First-principles data

1. Ca5As3 (space group P63/mcm): DFT-LDA average DOS within approximately ±0.4 eV of the Fermi level 0.269 states/eV per atom
2. TaNbRu₄Rh₂ (space group P4/mmm, No. 123), Ti_Nb center, 1 in 4: optPBE-vdW average DOS within approximately ±0.4 eV of the Fermi level 0.989 states/eV per atom
3. Li₄Ba₃Bi₄ (space group C2/m, No. 12), neutral Liᵢ center, 33-atom cell: DFT (PBEsol) average DOS within approximately ±0.4 eV of the Fermi level 0.138 states/eV per atom
4. Y₂PTe (space group R3m, No. 160): HSE06 hybrid DFT average DOS within approximately ±0.4 eV of the Fermi level 0.377 states/eV per atom, Voigt–Reuss–Hill shear modulus 50.81 GPa, Young's modulus (Voigt–Reuss–Hill average) 124.9 GPa, C11 134.3 GPa, C12 43.28 GPa, C13 46.10 GPa
5. MgRhCu2 (space group P4/mmm), neutral N interstitial, 32-atom cell: HSE06 hybrid DFT average DOS within approximately ±0.4 eV of the Fermi level 0.250 states/eV per atom
6. Ag₂Cu₅Al₅ (space group P3m1, No. 156), neutral Va_Ag center (next to 9 Ag and 3 Al), 48-atom cell: DFT-LDA average DOS within approximately ±0.4 eV of the Fermi level 0.322 states/eV per atom
7. CuTiGe (space group Pnma): MS-PBEl average DOS within approximately ±0.4 eV of the Fermi level 0.585 states/eV per atom
8. B2 CoAl (space group Pm-3m), Mn substituting for Al, 12.5% Mn: DFT (PBEsol) average DOS within approximately ±0.4 eV of the Fermi level 0.520 states/eV per atom, spin polarization near the Fermi level 37.95 %, total spin magnetic moment of the cell 4.886 μB, highest spin moment of any atom 2.946 μB
9. Sc₄Sn₃ (space group I-43d, No. 220), neutral Scᵢ center, 28-atom cell: DFT (PBEsol) average DOS within approximately ±0.4 eV of the Fermi level 0.767 states/eV per atom
10. MgY₂Al (space group P4/mmm, No. 123), neutral Y_Al center, 32-atom cell: HSE06 hybrid DFT average DOS within approximately ±0.4 eV of the Fermi level 0.654 states/eV per atom
11. Rh₄Zn₂SnSi (space group P4/mmm, No. 123), Sb_Sn center, 1 in 4: EV93 average DOS within approximately ±0.4 eV of the Fermi level 0.325 states/eV per atom
12. Nb₆VPd (space group I4/mmm, No. 139), Pt_Pd center, 1 in 4: N12 average DOS within approximately ±0.4 eV of the Fermi level 1.064 states/eV per atom
13. Sr₃Ru₄Sn₄ (space group I-42m, No. 121), neutral Srᵢ center, 33-atom cell: DFT (PBEsol) average DOS within approximately ±0.4 eV of the Fermi level 0.691 states/eV per atom
14. C49 ZrSi₂: OFR2 average DOS within approximately ±0.4 eV of the Fermi level 0.275 states/eV per atom
15. MgAu₅Al (space group P4/mmm, No. 123), Ag_Au center (12-fold site), 1 in 20: r2SCAN meta-GGA average DOS within approximately ±0.4 eV of the Fermi level 0.270 states/eV per atom
16. UCuPO (space group P4/nmm, No. 129), Ni_Cu center, 1 in 8: r2SCAN meta-GGA average DOS within approximately ±0.4 eV of the Fermi level 0.502 states/eV per atom, spin polarization near the Fermi level 86.75 %, total spin magnetic moment of the cell 15.2 μB, highest spin moment of any atom 2.000 μB
17. ordered Zr₀.₅Ti₀.₅Sb (space group P2₁, No. 4), neutral Va_Zr center, 32-atom cell: DFT (PBEsol) average DOS within approximately ±0.4 eV of the Fermi level 0.637 states/eV per atom
18. Zr₄N₃ (space group C2/m, No. 12), neutral Va_N center (site 2 of 2), 42-atom cell: HISS average DOS within approximately ±0.4 eV of the Fermi level 0.328 states/eV per atom
19. Ta₄Cr₂C₃ (space group P3m1, No. 156), Hf_Ta center (site 4 of 4), 1 in 16: r²SCAN+SOC average DOS within approximately ±0.4 eV of the Fermi level 0.419 states/eV per atom
20. inverse Heusler Mn2CoGa (space group F-43m), Cd substituting for Mn (next to 4 Co and 4 Mn), 1 in 16: DFT (PBEsol) (remark: doubtful) average DOS within approximately ±0.4 eV of the Fermi level 0.630 states/eV per atom, spin polarization near the Fermi level 43.60 %, total spin magnetic moment of the cell 11.11 μB, highest spin moment of any atom 2.671 μB
21. NbAu2 (space group P6/mmm), Sb substituting for Nb, 25% Sb: BLYP average DOS within approximately ±0.4 eV of the Fermi level 0.628 states/eV per atom
22. Ni₃PdPt₄Sn₄ (space group Cm, No. 8): DFT-LDA average DOS within approximately ±0.4 eV of the Fermi level 0.502 states/eV per atom
23. W₂Re₂SSe₇ (space group P1, No. 1), neutral Fᵢ center, 24-atom cell: HSE06 hybrid DFT average DOS within approximately ±0.4 eV of the Fermi level 0.219 states/eV per atom
24. Fe₃Co (space group C2/m, No. 12), Cu_Fe center (site 2 of 3), 1 in 24: DFT (PBEsol) average DOS within approximately ±0.4 eV of the Fermi level 0.782 states/eV per atom, spin polarization near the Fermi level -0.73 %, total spin magnetic moment of the cell 69.39 μB, highest spin moment of any atom 2.587 μB
25. Ti₂MnPt₂CuAl₂ (space group P-4m2, No. 115), neutral Va_Pt center (site 2 of 2), 32-atom cell: rev-vdW-DF2 average DOS within approximately ±0.4 eV of the Fermi level 0.478 states/eV per atom
26. HfTa₂MoC₄ (space group I-4m2, No. 119): r2SCAN meta-GGA average DOS within approximately ±0.4 eV of the Fermi level 0.370 states/eV per atom
27. NbCuIn2 (space group P4/mmm): r2SCAN meta-GGA average DOS within approximately ±0.4 eV of the Fermi level 0.263 states/eV per atom
28. MnCo3Al2 (space group P-3m1), Zn substituting for Al (site 3 of 3), 1 in 12: HISS average DOS within approximately ±0.4 eV of the Fermi level 0.298 states/eV per atom, spin polarization near the Fermi level -31.20 %, total spin magnetic moment of the cell 47.66 μB, highest spin moment of any atom 3.792 μB
29. gamma-TiAl: OFR2 average DOS within approximately ±0.4 eV of the Fermi level 0.854 states/eV per atom
30. La2Ru3CoGa4 (space group C222), Cu substituting for Ru (site 2 of 3), 1 in 9: r2SCAN meta-GGA (remark: doubtful: the average over energy may be far from the value at the Fermi level itself, and can even change the other way) average DOS within approximately ±0.4 eV of the Fermi level 0.530 states/eV per atom
31. Sc₆SnPbS (space group P3m1, No. 156): SOGGA average DOS within approximately ±0.4 eV of the Fermi level 1.076 states/eV per atom, mixing energy relative to Sc₆Sn₂S and Sc₆Pb₂S in the P-3m1 structure 0.624 meV atom⁻¹
32. rhombohedral LaNiO₃: TASK average DOS within approximately ±0.4 eV of the Fermi level 0.138 states/eV per atom, spin polarization near the Fermi level 59.32 %, highest spin moment of any atom 0.976 μB